First-principles data

At the transition-state theory on optB88-vdW//r2SCAN+rVV10 level, MoCl5 adsorbed on a full inhibitor layer of 1,2-ethanedithiol (bound by ethanedithiol → C2H4* + 2 S* + H2; 2.0 per nm²) on bare tungsten(110) (1.48 nm² cell, gas at 10 Pa) (remark: not checked against measurements; with estimated vibrations) shows a log10 of the equilibrium fractional coverage of the molecular (non-dissociated) precursor state at 400 °C, ignoring its reactions of -5.4. According to optB88-vdW//rev-vdW-DF2, TiF4 adsorbed on Si/Ti-terminated C54-TiSi2(131) (axes a < b < c) (remark: the same calculation in rev-vdW-DF2 missed its lab check on binding energies; some starts fell apart, so it may be short-lived) has a harmonic Gibbs free energy of adsorption at 10 Pa and 200 °C of -1.42 eV, a harmonic Gibbs free energy of adsorption at 10 Pa and 300 °C of -1.17 eV and a harmonic Gibbs free energy of adsorption at 10 Pa and 400 °C of -0.92 eV.